{"compound": "Gd3Pd7P4", "space_group": "C2/m", "method": "r2SCAN", "mean Bader basin volume (Gd) [Å³]": 16.0, "mean Bader basin volume (Pd) [Å³]": 17.1, "mean Bader basin volume (P) [Å³]": 17.1}
{"compound": "LaPt2P2", "space_group": "I4/mmm", "method": "r2SCAN", "mean Bader basin volume (La) [Å³]": 19.8, "mean Bader basin volume (Pt) [Å³]": 19.7, "mean Bader basin volume (P) [Å³]": 15.4}
{"compound": "AgTa(PO4)2", "space_group": "C2/m", "method": "r2SCAN", "mean Bader basin volume (Ag) [Å³]": 25.8, "mean Bader basin volume (Ta) [Å³]": 8.8, "mean Bader basin volume (P) [Å³]": 2.8, "mean Bader basin volume (O) [Å³]": 16.2}
{"compound": "ScCo2Si4", "space_group": "Pnma", "method": "r2SCAN", "mean Bader basin volume (Sc) [Å³]": 9.9, "mean Bader basin volume (Co) [Å³]": 13.6, "mean Bader basin volume (Si) [Å³]": 13.4}
{"compound": "Sr2CaPt4Sb3", "space_group": "P-4m2", "method": "r2SCAN", "mean Bader basin volume (Sr) [Å³]": 19.6, "mean Bader basin volume (Ca) [Å³]": 13.3, "mean Bader basin volume (Pt) [Å³]": 27.9, "mean Bader basin volume (Sb) [Å³]": 24.7}
{"compound": "SiS2-type beryllium dibromide", "method": "r²SCAN+rVV10", "mean Bader basin volume (Be) [Å³]": 2.1, "mean Bader basin volume (Br) [Å³]": 38.2}
{"compound": "Rb2U2S5", "space_group": "Cmce", "method": "r²SCAN+rVV10", "mean Bader basin volume (Rb) [Å³]": 27.4, "mean Bader basin volume (U) [Å³]": 18.9, "mean Bader basin volume (S) [Å³]": 28.1}
{"compound": "RbIrPbH6", "space_group": "P3m1", "method": "r2SCAN", "mean Bader basin volume (Rb) [Å³]": 27.7, "mean Bader basin volume (Ir) [Å³]": 20.7, "mean Bader basin volume (Pb) [Å³]": 28.3, "mean Bader basin volume (H) [Å³]": 8.7}
{"compound": "AgPdGaF6", "space_group": "P42nm", "method": "r2SCAN", "mean Bader basin volume (Ag) [Å³]": 18.6, "mean Bader basin volume (Pd) [Å³]": 15.6, "mean Bader basin volume (Ga) [Å³]": 6.6, "mean Bader basin volume (F) [Å³]": 13.8}
{"compound": "VPd9Ga2", "space_group": "P4/mmm", "method": "r2SCAN", "mean Bader basin volume (V) [Å³]": 9.9, "mean Bader basin volume (Pd) [Å³]": 15.7, "mean Bader basin volume (Ga) [Å³]": 12.1}
{"compound": "Li2UV2S6", "space_group": "C2/m", "method": "r2SCAN", "mean Bader basin volume (Li) [Å³]": 3.7, "mean Bader basin volume (U) [Å³]": 18.1, "mean Bader basin volume (V) [Å³]": 10.1, "mean Bader basin volume (S) [Å³]": 27.1}
{"compound": "YMn2Ga2C", "space_group": "P4/mmm", "method": "r2SCAN", "mean Bader basin volume (Y) [Å³]": 15.5, "mean Bader basin volume (Mn) [Å³]": 11.5, "mean Bader basin volume (Ga) [Å³]": 19.6, "mean Bader basin volume (C) [Å³]": 12.6}
{"compound": "Fe6Co2N", "space_group": "I4/mmm", "method": "r2SCAN", "mean Bader basin volume (Fe) [Å³]": 11.1, "mean Bader basin volume (Co) [Å³]": 13.0, "mean Bader basin volume (N) [Å³]": 8.5}
{"compound": "Pt4Cu5Ge", "space_group": "P-1", "method": "r2SCAN", "mean Bader basin volume (Pt) [Å³]": 17.3, "mean Bader basin volume (Cu) [Å³]": 10.5, "mean Bader basin volume (Ge) [Å³]": 11.8}
{"compound": "LaNi2Au", "space_group": "Pmma", "method": "r2SCAN", "mean Bader basin volume (La) [Å³]": 20.6, "mean Bader basin volume (Ni) [Å³]": 12.8, "mean Bader basin volume (Au) [Å³]": 25.1}
{"compound": "Ag2HgCl4", "space_group": "I-4", "method": "r²SCAN+rVV10", "mean Bader basin volume (Ag) [Å³]": 20.6, "mean Bader basin volume (Hg) [Å³]": 21.2, "mean Bader basin volume (Cl) [Å³]": 26.3}